DFT results

Within MACE-MPA-0 (machine-learned potential), Sc2FeRuIn2 in Amm2 (+3.6% uniaxial strain parallel to [100]) is found to have a mean atomic volume of 18.6 Å^3/atom.